First-principles data

At the HISS level, TaPd (space group P4/nmm, #129) ((001) in-plane biaxial strain of -3%) shows a min. optical phonon freq. at Γ (imag. as negative) of 143.1 cm-1.